DFT results

| Compound | Case | Functional | Remark | Result |
|---|---|---|---|---|
| clean m-ZrO2(-111) | O atom (bonded to H and C, and to Zr of the surface; donating an H bond to O) of intact adsorbed acetylacetone (enol), adsorbed at a surface density of 0.75 × 10¹⁴ per cm² | HSE06 ΔSCF on r²SCAN+rVV10 geometries | its lab check passed, but had no case like this; at best metastable, as a reacted form is lower | E_B(O 1s) (adsorbate-free surface E_vac = 0, calibrated to one experimental line) 537.82 eV; ΔE_B(O 1s) relative to the substrate line 2.64 eV |
| α-cristobalite SiO2(101) with 4.9 Q³ silanols/nm² | surface O atom (bonded to H and Si, and to Zr of the adsorbate; level with the adsorbate-free surface's top heavy atom) beside the adsorbed product of the step O-Zr(NMe2)3* + H2O → O-Zr(NMe2)2(OH)* + HNMe2 (earlier: Zr(NMe2)4 binds at O-H and loses NMe2 as HNMe2), adsorbed at a surface density of 0.61 × 10¹⁴ per cm² | PBEsol ΔSCF on r²SCAN+rVV10 geometries | its lab check passed, but had no case like this; the product may have lower forms | E_B(O 1s) (adsorbate-free surface E_vac = 0, calibrated to one experimental line) 539.17 eV; ΔE_B(O 1s) relative to the substrate line 1.23 eV |
| bare amorphous Al2O3 | surface O atom (bonded to 2 Al, and to Al of the adsorbate; level with the adsorbate-free surface's top heavy atom) beside intact adsorbed AlMe2Cl, coverage 0.90 per nm² | HSE06 ΔSCF on r²SCAN+rVV10 geometries | its lab check passed, but had no case like this; one small patch, and a learned potential made the glass; at best metastable, as a reacted form is lower | E_B(O 1s) (adsorbate-free surface E_vac = 0, calibrated to one experimental line) 536.86 eV; ΔE_B(O 1s) relative to the substrate line 0.03 eV |
| bare a-InGaZnO4 | surface O atom (bonded to H, Ga and In; 0.1 Å below the adsorbate-free surface's top heavy atom) beside reacted hexafluoroacetylacetone (enol) (split into C5HF6O2 (on In and Zn) and H (on O)), adsorbed at a surface density of 0.86 × 10¹⁴ per cm² | HSE06 ΔSCF on r²SCAN+rVV10 geometries | its lab check passed, but had no case like this; one small patch, and a learned potential made the glass; other products may be lower | E_B(O 1s) (adsorbate-free surface E_vac = 0, calibrated to one experimental line) 538.71 eV; ΔE_B(O 1s) relative to the substrate line 2.66 eV |
| bare RuAl(110) | O atom (bonded to 2 Al and 2 Ru of the surface) of reacted NO (split into N (on Al and Ru) and O (on Al and Ru)), coverage 1.00 per nm² | RPBE ΔSCF on r²SCAN+rVV10 geometries | its lab check passed, but had no case like this; other products may be lower | O 1s binding energy (referenced to the Fermi level, calibrated to one measured line) 529.61 eV |
| p(2×1)-O/Mo(110) (0.5 ML, threefold hollow) | O atom (in CH3O3S; bonded to S, and to Mo of the surface) of reacted MeSO3H (split into CH3O3S (on Mo) and H (on O)), adsorbed at a surface density of 0.89 × 10¹⁴ per cm² | r²SCAN ΔSCF on r²SCAN+rVV10 geometries | its lab check passed, but had no case like this; other products may be lower | O 1s binding energy (referenced to the Fermi level, calibrated to one measured line) 532.46 eV |
| monoclinic HfO2(010) between W(110) electrodes | mean line of the regular O atoms 3 to 5.5 Å from the metal in the monoclinic HfO2(010) in a stack | r²SCAN ΔSCF | one small model of the interface; the oxide's binding energies are probably too high | O 1s binding energy relative to the Fermi level, calibrated to one measured line 530.94 eV |
| amorphous Al2O3 between TiN(001) electrodes | mean line of the regular O atoms 3 to 5.5 Å from the metal in the amorphous Al2O3 in a stack | PBEsol ΔSCF on r²SCAN geometries | one small model of the interface; the stack has a lower, rebuilt form; the oxide's binding energies are probably too high | O 1s binding energy relative to the Fermi level, calibrated to one measured line 532.59 eV |
| clean Ru(0001) | O atom (in CH2O; bonded to C, and to 2 Ru of the surface) of the adsorbed product of the step OMe* → H2C=O* + H* (earlier: OMe is adsorbed alone), adsorbed at a surface density of 0.99 × 10¹⁴ per cm² | r²SCAN ΔSCF on r²SCAN+rVV10 geometries | the product may have lower forms | O 1s binding energy (referenced to the Fermi level, calibrated to one measured line) 530.59 eV |
| TaN(001)/a-HfO2/TaN(001) MIM structure | O atom (bonded to 4 Hf at 2.14 to 2.81 Å and 1 Ta at 2.16 Å; 2.0 Å into the amorphous HfO2 from the electrode's outer plane) in a stack | LAK ΔSCF on r²SCAN geometries | atoms' shifts narrowly missed their lab check; one small model of the interface; the oxide's binding energies are probably too high | O 1s binding energy relative to the Fermi level, calibrated to one measured line 531.06 eV |
| hydroxylated m-HfO2(-111) slab with 2.3 singly coordinated and 2.3 bridge-bonded OH groups per nm² of surface | surface O atom (bonded to 2 H and Hf; 0.2 Å above the adsorbate-free surface's top heavy atom) beside intact adsorbed HfI4, adsorbed at a surface density of 0.76 × 10¹⁴ per cm² | r²SCAN ΔSCF on r²SCAN+rVV10 geometries | its lab check passed, but had no case like this; at best metastable, as a reacted form is lower; a bond of the surface opens | E_B(O 1s) (adsorbate-free surface E_vac = 0, calibrated to one experimental line) 539.31 eV; ΔE_B(O 1s) relative to the substrate line 4.11 eV; O 1s XPS shift due to initial-state effects, measured from the substrate's own peak 2.28 eV; final-state component of the O 1s CLS (referenced to the substrate line) 1.83 eV |
| (0001) face of wurtzite-structure ZnO after hydroxylation, carrying 5.6 OH bridges per nm² | surface O atom (bonded to Zn, and to Hf of the adsorbate; 0.6 Å above the adsorbate-free surface's top heavy atom) beside the adsorbed product of the step O-H* + HfCl4 → O-HfCl3* + HCl, adsorbed at a surface density of 0.92 × 10¹⁴ per cm² | r²SCAN ΔSCF on r²SCAN+rVV10 geometries | its lab check passed, but had no case like this; the slab has an unscreened polarization field; the slab's own field lowers the top's lines by roughly 0.2 eV against the substrate's; the product may have lower forms | E_B(O 1s) (adsorbate-free surface E_vac = 0, calibrated to one experimental line) 532.49 eV; ΔE_B(O 1s) relative to the substrate line -0.78 eV; O 1s XPS shift due to initial-state effects, measured from the substrate's own peak -1.05 eV |
| hydroxylated β-Ga2O3(010) surface with 5.8 terminal and 5.8 bridging OH groups per nm² | surface O atom (bonded to H and Ga, and to Hf of the adsorbate; 0.3 Å below the adsorbate-free surface's top heavy atom; one of 2 alike) beside the adsorbed product of the step O-H* + Hf(NEtMe)4 → O-Hf(NEtMe)3* + HNEtMe, adsorbed at a surface density of 0.73 × 10¹⁴ per cm² | HSE06 ΔSCF on r²SCAN+rVV10 geometries | its lab check passed, but had no case like this; the product may have lower forms | E_B(O 1s) (adsorbate-free surface E_vac = 0, calibrated to one experimental line) 536.70 eV; ΔE_B(O 1s) relative to the substrate line 0.95 eV |
| Si0.5Ge0.5(100)-(2×1), with one H on each dimer atom | O atom (bonded to 2 Si of the surface) of reacted RuO4 (split into O3Ru (on Ge and Si) and O (on Si)), coverage 0.82 per nm² | PBEsol ΔSCF on r²SCAN+rVV10 geometries | its lab check passed, but had no case like this; one random arrangement of the alloy; other products may be lower | E_B(O 1s) (adsorbate-free surface E_vac = 0, calibrated to one experimental line) 535.83 eV |
| anatase TiO2(001) hydroxylated to 4.7 terminal OH groups/nm² | O atom (in Cl2HOTi; bonded to H and Ti, and to Ti of the surface) of the adsorbed product of the step O-TiCl3* + H2O → O-TiCl2(OH)* + HCl (earlier: TiCl4 binds at O-H and loses Cl as HCl), adsorbed at a surface density of 0.78 × 10¹⁴ per cm² | HSE06 ΔSCF on r²SCAN+rVV10 geometries | its lab check passed, but had no case like this; the real surface's full reconstruction is left out; the product may have lower forms | E_B(O 1s) (adsorbate-free surface E_vac = 0, calibrated to one experimental line) 537.72 eV; ΔE_B(O 1s) relative to the substrate line 1.96 eV |
| monoclinic HfO2(010) between TiN(001) electrodes with 7.5 more O per nm² | O atom (bonded to 1 Si at 1.73 Å and 3 Hf at 2.26 to 2.27 Å; bonded to the added Si; 4.4 Å into the monoclinic HfO2(010) from the electrode's outer plane) at Si on Hf's site (3.4 Å into the monoclinic HfO2(010) from the electrode's outer plane) in a stack | PBEsol ΔSCF on r²SCAN geometries | atoms' shifts narrowly missed their lab check; one small model of the interface; the oxide's binding energies are probably too high | O 1s binding energy relative to the Fermi level, calibrated to one measured line 531.72 eV |
| clean (010)-oriented NiSi surface (Pnma convention, b shorter than a and c) | O atom (bonded to Mo, and to Si of the surface; one of 2 alike) of intact adsorbed MoO2Cl2, adsorbed at a surface density of 0.89 × 10¹⁴ per cm² | PBEsol ΔSCF on r²SCAN+rVV10 geometries | its lab check passed, but had no case like this; the thin slab distorts; the surface is metastable, as it has a lower form | O 1s binding energy (referenced to the Fermi level, calibrated to one measured line) 530.24 eV |
| gaseous pivalic acid (tBuCOOH) | O atom (bonded to H and C), isolated molecular species | PBEsol ΔSCF on r²SCAN+rVV10 geometries | - | O 1s photoelectron peak position on a vacuum-referenced binding-energy scale calibrated with one experimental line 539.83 eV; oxygen 1s core-electron binding energy shift (ΔCEBE) from O bonded to 2 H in gaseous H2O -0.07 eV |
| O-terminated TiN(111) (1 ML of O on the sites of the next N layer, with H on one third of the O atoms) | surface O atom (bonded to 3 Ti; accepting an H bond from O; 0.1 Å below the adsorbate-free surface's top heavy atom) beside reacted AlMe2(OiPr) (turned into C5H14AlO (with H from the slab, on O)), adsorbed at a surface density of 1.08 × 10¹⁴ per cm² | r²SCAN ΔSCF on r²SCAN+rVV10 geometries | its lab check passed, but had no case like this; an idealized termination; other products may be lower | O 1s binding energy (referenced to the Fermi level, calibrated to one measured line) 530.48 eV |
| 4H-SiC(0001):OH (all top Si atoms singly terminated) | surface O atom (bonded to Si, and to Hf of the adsorbate; 0.1 Å above the adsorbate-free surface's top heavy atom) beside reacted Hf(NMe2)4 (turned into C8H25HfN4 (with H from the slab, on O)), adsorbed at a surface density of 1.02 × 10¹⁴ per cm² | HSE06 ΔSCF on r²SCAN+rVV10 geometries | its lab check passed, but had no case like this; an idealized termination; other products may be lower | E_B(O 1s) (adsorbate-free surface E_vac = 0, calibrated to one experimental line) 534.70 eV |